Simulation summary

orthorhombic Zn2PdRu (Pmm2) ((010)-plane biaxial strain: +1%) was studied in PBEsol, where its density of states within about 0.2 eV of the Fermi level equals 0.728 states/eV per atom and its mean Fermi velocity equals 3.558 10⁵ m/s.

trigonal WHfB (P3m1) (using the HfWC cell parameters) was studied in WC, where its density of states within about 0.2 eV of the Fermi level equals 0.709 states/eV per atom and its mean Fermi velocity equals 3.608 10⁵ m/s.

monoclinic NiPtGeSi (Pm) ((100)-plane biaxial strain: +2%) was studied in PBEsol, where its density of states within about 0.2 eV of the Fermi level equals 0.296 states/eV per atom, its energy relative to the unstrained cell equals 8.075 meV/atom and its mean in-plane stress, positive in tension equals 4.499 GPa.

trigonal sodium tetrasulfide (NaS2) (P-3m1) was studied in RPBE+D3, where its density of states within about 0.2 eV of the Fermi level equals 1.033 states/eV per atom, its mean Fermi velocity equals 3.099 10⁵ m/s and its energy relative to the I-42d structure equals 935.4 meV/atom.

CeNiGa (P-62m) was studied in LDA, where its density of states within about 0.2 eV of the Fermi level equals 0.992 states/eV per atom.

orthorhombic Mo2Ti (Fmmm) was studied in PW91, where its density of states within about 0.2 eV of the Fermi level equals 1.065 states/eV per atom and its mean Fermi velocity equals 4.506 10⁵ m/s.

Within r2SCAN+rVV10, Ca4SnBi (P4mm) is found to have a density of states within about 0.2 eV of the Fermi level of 0.682 states/eV per atom.

tetragonal TiCrCN (P4/mmm) (under uniaxial strain of -2% in the [100] direction) was studied in PW91 (remark: not the ground state), where its density of states within about 0.2 eV of the Fermi level equals 0.602 states/eV per atom, its mean Fermi velocity equals 3.331 10⁵ m/s, its spin polarisation near the Fermi level equals 46.20 % and its largest spin moment on one atom equals 1.791 μB.

PtMoCSn (P3m1) (at 12 GPa) was studied in RPBE, where its density of states within about 0.2 eV of the Fermi level equals 0.650 states/eV per atom.

Within AM05, ZrN (P63/mmc) is found to have a density of states within about 0.2 eV of the Fermi level of 0.256 states/eV per atom.

Within PBEsol, rock-salt yttrium bismuthide (Fm-3m) is found to have a density of states within about 0.2 eV of the Fermi level of 0.154 states/eV per atom and a mean Fermi velocity of 7.412 10⁵ m/s.

Within RPBE, rhombohedral Ta3Hf2C5 (R-3m) (under uniaxial strain of +1% in the [1-100] direction) is found to have a density of states within about 0.2 eV of the Fermi level of 0.257 states/eV per atom, an energy relative to the unstrained cell of 1.737 meV/atom and a uniaxial stress, positive in tension of 4.613 GPa.

Within PBE, tetragonal NiCo2Ag (I4/mmm) (using the FeCo2Ni cell parameters) is found to have a density of states within about 0.2 eV of the Fermi level of 1.208 states/eV per atom, a mean Fermi velocity of 2.718 10⁵ m/s, a spin polarisation near the Fermi level of -76.05 % and a largest spin moment on one atom of 1.616 μB.

Within PBEsol, NaVS2 (P-3m1) is found to have a density of states within about 0.2 eV of the Fermi level of 1.056 states/eV per atom, a mean Fermi velocity of 0.863 10⁵ m/s, a spin polarisation near the Fermi level of 98.05 %, a largest spin moment on one atom of 1.796 μB and an energy relative to the R3m structure of -9.19 meV/atom.

Within PBEsol, VMoGeSi3 (Amm2) (at 4.5 GPa) is found to have a density of states within about 0.2 eV of the Fermi level of 0.359 states/eV per atom.

Within PBEsol, monoclinic SnAgIn3 (Cm) is found to have a density of states within about 0.2 eV of the Fermi level of 0.415 states/eV per atom.

β-SrSi2 (I41/amd) (+1.5% biaxial strain in the (001) plane) was studied in revTPSS, where its density of states within about 0.2 eV of the Fermi level equals 0.283 states/eV per atom.

cubic vanadium monohydride (VH) (Fm-3m) (using the NiH cell parameters) was studied in PBEsol, where its density of states within about 0.2 eV of the Fermi level equals 0.671 states/eV per atom, its mean Fermi velocity equals 3.743 10⁵ m/s, its elastic constant C11 equals 397.4 GPa, its elastic constant C12 equals 424.5 GPa and its elastic constant C44 equals -63.12 GPa.

tetragonal PbZnPdRu (P4mm) ((001)-plane biaxial strain: +1.6%) was studied in PBE, where its density of states within about 0.2 eV of the Fermi level equals 0.443 states/eV per atom, its mean Fermi velocity equals 4.688 10⁵ m/s, its energy relative to the unstrained cell equals 4.716 meV/atom and its mean in-plane stress, positive in tension equals 2.655 GPa.

Within PBEsol, hexagonal palladium silicide is found to have a density of states within about 0.2 eV of the Fermi level of 0.224 states/eV per atom.

Within LDA, cubic Co2Ta (Fd-3m) ((111)-plane biaxial strain: -0.5%) is found to have a density of states within about 0.2 eV of the Fermi level of 1.458 states/eV per atom, a spin polarisation near the Fermi level of -9.46 % and a largest spin moment on one atom of 0.213 μB.

Within PBEsol, tetragonal InSc2BiN4 (P4/mmm) ((001)-plane biaxial strain: -1%) is found to have a density of states within about 0.2 eV of the Fermi level of 0.140 states/eV per atom, an energy relative to the unstrained cell of 3.334 meV/atom and a mean in-plane stress, positive in tension of -3.861 GPa.

ZrNbN2 (P-6m2) was studied in PBEsol, where its density of states within about 0.2 eV of the Fermi level equals 0.380 states/eV per atom and its mean Fermi velocity equals 4.331 10⁵ m/s.

Cs2AuSbI6 (P4/mmm) was studied in r²SCAN (remark: doubtful), where its density of states within about 0.2 eV of the Fermi level equals 0.179 states/eV per atom.

cubic AlV6As (Pm-3) was studied in PBE, where its density of states within about 0.2 eV of the Fermi level equals 1.486 states/eV per atom.

tetragonal FeLa2O4 (I4/mmm) was studied in r²SCAN, where its density of states within about 0.2 eV of the Fermi level equals 0.245 states/eV per atom, its spin polarisation near the Fermi level equals -52.47 % and its largest spin moment on one atom equals 3.239 μB.

Within PBEsol, BaNi2PAs (I4mm) (remark: doubtful: the k-mesh, or the interpolation on it, may be too coarse) is found to have a density of states within about 0.2 eV of the Fermi level of 0.752 states/eV per atom.

Within r²SCAN, monoclinic Sn3Ge2Si (Cm) (under uniaxial strain of -1.2% in the [100] direction) is found to have a density of states within about 0.2 eV of the Fermi level of 0.036 states/eV per atom, an energy relative to the unstrained cell of 1.507 meV/atom and a uniaxial stress, positive in tension of -1.328 GPa.

trigonal Co2FeSi6 (P-3m1) was studied in r²SCAN, where its density of states within about 0.2 eV of the Fermi level equals 0.484 states/eV per atom.

tetragonal Pd2LaGe2 (I4/mmm) (under uniaxial strain of +2% in the [100] direction) was studied in PBEsol, where its density of states within about 0.2 eV of the Fermi level equals 0.545 states/eV per atom, its energy relative to the unstrained cell equals 2.482 meV/atom and its uniaxial stress, positive in tension equals 2.308 GPa.

Within r²SCAN, tetragonal copper(II) sulfide (CuS) (P42/mmc) (under uniaxial strain of -1.5% in the [110] direction) is found to have a density of states within about 0.2 eV of the Fermi level of 0.387 states/eV per atom, a mean Fermi velocity of 6.284 10⁵ m/s, an energy relative to the unstrained cell of 0.014 meV/atom and a uniaxial stress, positive in tension of -0.021 GPa.

Within PW91, body-centered cubic tantalum is found to have a density of states within about 0.2 eV of the Fermi level of 1.367 states/eV per atom and a mean Fermi velocity of 5.870 10⁵ m/s.